DFT results

Task: estimate the RPBE ΔSCF on r2SCAN+rVV10 geometries result for a surface Ru atom (bonded to 6 Al and 4 Ru, and to C and Al of the adsorbate; 0.2 Å above the adsorbate-free surface's top heavy atom) beside reacted AlHMe2 (split into C2H6Al (on Ru) and H (on Ru)) on bare RuAl(110) (coverage 1.00 per nm²) (remark: its lab check passed, but had no case like this; its calibration, in a metal, may not carry over; other products may be lower).
Answer: Ru 3d5/2 BE (vs. EF, one-point calibration to experiment) 278.96 eV

Task: estimate the RPBE ΔSCF on r2SCAN+rVV10 geometries result for a surface Ru atom (bonded to H, O and 9 Ru; 1.1 Å below the adsorbate-free surface's top heavy atom; one of 2 alike) beside reacted PH3 (split into PH2 (on Ru) and H (on Ru)) on Ru(0001) slab with an ordered (2×2) overlayer of O adatoms in threefold hcp positions (¼ monolayer) (θ = 0.99 nm⁻²) (remark: its lab check passed, but had no case like this; other products may be lower).
Answer: Ru 3d5/2 BE (vs. EF, one-point calibration to experiment) 280.04 eV and Ru 3d5/2 binding energy shift relative to the substrate peak 0.04 eV